DFT results

Q: What does PBE give for cadmium incorporated on the aluminum sublattice (site 1 of 2) in ScInAl2O6 [R3, No. 146] (1 out of 8) (remark: doubtful)?
A: The total magnetization of the cell is 0.998 μ_B.

Q: What does RPBE give for neutral antisite titanium on the strontium sublattice in cubic strontium titanate (simulation box of 40 atoms) (remark: doubtful)?
A: The total magnetization of the cell is 1.991 μ_B.

Q: What does PBEsol give for phosphorus incorporated on the sulfur sublattice (next to 3 Mg and 1 Zn) in Mg2CdZnS4 [Pm, No. 6] (1 out of 16) (remark: doubtful)?
A: The total magnetization of the cell is 1 μ_B.

Task: estimate the r2SCAN+D3(BJ)-ATM result for the neutral tungsten vacancy (site 1 of 2) in MoW3S8 [Imm2, No. 44] (simulation box of 24 atoms).
Answer: total magnetization of the cell 1.968 μ_B and maximum spin magnetic moment on a single atom 0.260 μ_B